DFT results

Q: What does r2SCAN give for CoAl (Pm-3m) (under a constant hydrostatic pressure of 4 GPa, in tension along [111], other stresses relaxed, stress and strain counted from the hydrostatic state) (remark: run without spin, though a magnetic state lies lower at the highest stress)?
A: The shortest interatomic distance d(Co–Al) at the highest stress for pairs that were neighbours before straining is 2.4 Å, the length of the longest original Co–Al bond at the stress maximum is 3.09 Å, the d_min(Co–Co) at peak stress (neighbor pairs of the unstrained lattice) is 3 Å, the longest Co–Co bond length at peak stress (bonds as defined in the unstrained crystal) is 3.00 Å, the d_min(Al–Al) at peak stress (neighbor pairs of the unstrained lattice) is 3 Å and the longest Al–Al bond length at peak stress (bonds as defined in the unstrained crystal) is 3.00 Å.